[a mean-field microkinetic model on rev-vdW-DF2 (worse than guessing on published processes)] thermal Ru(dmpd)2/O2/H2 ALD process for Ru on Ru(10-11), doses: 10 Pa for 2 s then 100 Pa for 10 s then 100 Pa for 10 s, with 5 s purges, dmpd: 2,4-dimethylpentadienyl (remark: this model missed its lab check; the model has no sink for the precursor's carbon, so any that stays limits growth; saturation is unsure, as dense layers rebuild the surface; the precursor may go on decomposing, so the real window may end far lower; the film may be impure; near this end, the cycles swing, perhaps falsely, and their mean is taken): lowest temperature of the ALD window (scanned from 50 to 400 °C) = 75 °C
[a mean-field microkinetic model on rev-vdW-DF2 (worse than guessing on published processes)] three-step thermal ALD of Ir on Ir(111) (CpIr(ethylene)2 → O2 → H2), doses: 10 Pa for 2 s then 100 Pa for 10 s then 100 Pa for 10 s, with 5 s purges (remark: this model missed its lab check; the model has no sink for the precursor's carbon, so any that stays limits growth; the precursor may go on decomposing, so the real window may end far lower; the film may be impure): lowest temperature of the ALD window (scanned from 50 to 400 °C) = 200 °C